Computed values

SnSSe [No. 15], 2D slab, 3L
functional: rVV10
E_vac − E_VBM: 6.30 eV

GeSi6C [R3m], (11-20) surface, 3.7 Å film
functional: r2SCAN+SOC
E_vac − E_VBM: 5.16 eV

TaOI2, sheet
functional: HLE16
E_vac − E_VBM: 6.57 eV

LiBa₂CuP₂(112̄0) [No. 187], d_slab = 10.7 Å
functional: LDA
E_vac − E_VBM: 3.28 eV

Y₂ScN₃(010) [No. 71], d_slab = 4.8 Å
functional: MS-PBEl
E_vac − E_VBM: 2.83 eV

Ba2MgBi2 [Cmc21], (110) surface, 14.4 Å film
functional: HSEsol
E_vac − E_VBM: 3.07 eV

SnPtS₂Se₂ [No. 12], 2D slab, 2L
functional: rSCAN
E_vac − E_VBM: 5.97 eV

MgPb₂Sn₂S₅(112̄0) [No. 160], d_slab = 6.0 Å
functional: r²SCAN
E_vac − E_VBM: 4.53 eV

SnSeTe(110) [No. 12], d_slab = 3.8 Å
functional: r²SCAN
E_vac − E_VBM: 6.00 eV

Ge2STe [P21/m], (110) surface, 16.4 Å film
functional: GGA-PBEsol
E_vac − E_VBM: 4.68 eV

K5H3F2 [C2/m], (010) surface, 7.7 Å film
functional: LDA
E_vac − E_VBM: 3.63 eV

Rb₂ZrBr₆(111) [No. 225], d_slab = 12.3 Å
functional: HISS
E_vac − E_VBM: 7.61 eV

LuSbI₆ [No. 5], 2D slab, 3L
functional: SCAN+rVV10
E_vac − E_VBM: 6.37 eV

NbOBr₂, 2D slab
functional: r2SCAN+SOC
E_vac − E_VBM: 5.91 eV

NpO₂F₂ [No. 166], 2D slab, thickness 1 layer
functional: mBEEF
E_vac − E_VBM: 8.21 eV

Pt₃PdS₈ [No. 166], 2D slab, thickness 1 layer
functional: HSE06+D3
E_vac − E_VBM: 6.95 eV

Li₂BrI(110) [No. 122], d_slab = 6.4 Å
functional: r2SCAN+D4
E_vac − E_VBM: 6.84 eV

Cs₂InBiI₆(101̄0) [No. 148], d_slab = 10.2 Å
functional: r2SCAN+D3(BJ)
E_vac − E_VBM: 5.21 eV

Ca5MgS6 [C2/m], (010) surface, 5.9 Å film
functional: HSE12s
E_vac − E_VBM: 4.51 eV

MgCd2SSe2 [Imm2], (010) surface, 12.6 Å film
functional: HSE
E_vac − E_VBM: 6.61 eV

Cs2KI3 [P-3m1], (10-10) surface, 13.6 Å film
functional: GGA-PBEsol
E_vac − E_VBM: 5.34 eV

PtGeTe [P213], (001) surface, 12.5 Å film
functional: HSE
E_vac − E_VBM: 4.93 eV

AgGaOS(001) [No. 14], d_slab = 5.8 Å
functional: HSE
E_vac − E_VBM: 6.75 eV

YLuO₃(101̄1) [No. 148], d_slab = 9.3 Å
functional: HSEsol
E_vac − E_VBM: 5.71 eV